When an O atom (neighbours Ga at 1.84 Å (which has 4 O), In at 2.06 Å (5 O), In at 2.10 Å (6 O)) in amorphous In-Ga oxide (In:Ga = 2:1) (defect-free, quenched sample 8, rearranged to a lower form, 1 eV broadening, energy scale calibrated to ZnO's measured peak) is calculated with LAK with a full core hole on r2SCAN geometries (remark: not checked against measurements; a learned potential made the glass), the O K-edge XAS peak cross-section (1st of 2 peaks) is 0.71 Mb and the O K-edge XAS peak cross-section (peak 2 of 2) is 1.11 Mb.